Calculated properties

1. Ta$_3$PoI$_5$ (P-1): r²SCAN+rVV10 V/N 32.5 Å³ per atom